Calculated properties

r²SCAN predicts that Zr2C (R-3m) has a formation enthalpy of -0.76 eV atom⁻¹.
PET-OMat-S (machine-learned potential) gives ordered Ru2Si0.75Ge0.25 (Pm) a formation enthalpy of -0.30 eV atom⁻¹.
r2SCAN+SOC predicts that LaPdAuIn (R3m) (remark: doubtful: it includes the strain energy of another functional's geometry) has a formation enthalpy of -0.80 eV atom⁻¹.
r²SCAN predicts that Rb2Co2NiS4 (Fmmm) has a formation enthalpy of -0.84 eV atom⁻¹.
PET-OMat-S (machine-learned potential) gives ordered Hf0.25Zr0.75IrNi (Cm) a formation enthalpy of -0.65 eV atom⁻¹.
GGA-PBEsol predicts that TiNiAl2 (Cmcm) has a formation enthalpy of -0.52 eV atom⁻¹.
rSCAN predicts that Sr8N4O (F-43m) (remark: doubtful: it includes the strain energy of another functional's geometry) has a formation enthalpy of -1.00 eV atom⁻¹.
GGA-PBEsol predicts that Ta3W2Mo2 (P-1) has a formation enthalpy of -0.09 eV atom⁻¹.
PET-OMat-S (machine-learned potential) predicts that Cs2MgFeH6 (P-3m1) has a formation enthalpy of -0.26 eV atom⁻¹.
optB88-vdW predicts that Sc2Pt4AlSi (Amm2) (remark: doubtful: it includes the strain energy of another functional's geometry) has a formation enthalpy of -1.15 eV atom⁻¹.
GGA-PBEsol predicts that BaRhPd2Ga4 (R-3m) has a formation enthalpy of -0.63 eV atom⁻¹.
GGA-PBEsol predicts that alpha-tellurium dioxide (P4_12_12) has a formation enthalpy of -1.06 eV atom⁻¹. In the lab, it shows a formation enthalpy of -77.75 kcal/mol (298 K).
r²SCAN predicts that ordered AgGaS0.5Te1.5 (C2) has a formation enthalpy of -0.39 eV atom⁻¹.
GGA-PBEsol predicts that SnPb2TeO4Br2 (Amm2) has a formation enthalpy of -1.21 eV atom⁻¹.
r²SCAN gives Rh3Ga2Al2 (R-3m) a formation enthalpy of -0.83 eV atom⁻¹.
r2SCAN+rVV10 predicts that MoOCl4 (I4) has a formation enthalpy of -1.33 eV atom⁻¹. Measurements on MoOCl4 (phase not stated) find a formation enthalpy of -641.3 kJ/mol, or -1.108 eV/atom (298 K).
HSE gives MnFe3 (P6_3/mmc) (remark: doubtful: it includes the strain energy of another functional's geometry) a formation enthalpy of 0.13 eV atom⁻¹.
r2SCAN+D4+SOC predicts that rubidium triiodide (Pnma) (remark: doubtful: it includes the strain energy of another functional's geometry) has a formation enthalpy of -1.15 eV atom⁻¹. Experimentally, it has a formation enthalpy of -345 kJ/mol (orthorhombic).
OFR2 gives CoPdPt2Se6 (R-3) a formation enthalpy of -0.34 eV atom⁻¹.
GGA-PBEsol predicts that cesium lead iodide dibromide (Cmc2_1) has a formation enthalpy of -1.34 eV atom⁻¹.
SOGGA predicts that Mg2TiO4 (P4122) has a formation enthalpy of -2.91 eV atom⁻¹. Experimentally, Mg2TiO4 (Fd-3m) has a formation enthalpy of -2164 kJ/mol (298 K).
r²SCAN gives LaSe2 (P21/c) a formation enthalpy of -2.02 eV atom⁻¹.
GGA-PBEsol gives NbRuSi (P-62m) a formation enthalpy of -0.70 eV atom⁻¹.
r²SCAN predicts that ordered Zr0.5Ti0.5AsTe0.25Se0.75 (C2) has a formation enthalpy of -1.05 eV atom⁻¹.
r2SCAN+rVV10 gives a sheet of HfCrS2Te2 (P2/m) (1 layer) (remark: doubtful: it includes the strain energy of another functional's geometry) a formation enthalpy of -0.86 eV atom⁻¹.
MACE-MPA-0 (machine-learned potential) predicts that M-dysprosium niobate has a formation enthalpy of -3.30 eV atom⁻¹.
r2SCAN+SOC gives Ag6ZnGa5 (C2/m) (remark: doubtful: it includes the strain energy of another functional's geometry) a formation enthalpy of 0.04 eV atom⁻¹.
HSE gives RuNi2Cu2 (R-3m) (remark: doubtful: it includes the strain energy of another functional's geometry) a formation enthalpy of 0.18 eV atom⁻¹.
r²SCAN gives Rh2AgSn4 (R-3m) a formation enthalpy of -0.29 eV atom⁻¹.
PET-OMAD-S (machine-learned potential) gives In2S2Se (C2/c) a formation enthalpy of -0.53 eV atom⁻¹.
HSE predicts that Ir2BiAsS2 (P2_1) has a formation enthalpy of -0.54 eV atom⁻¹.
mBEEF predicts that a sheet of ScSbSe2Te (Cm) (1 layer) (remark: doubtful: it includes the strain energy of another functional's geometry) has a formation enthalpy of -0.91 eV atom⁻¹.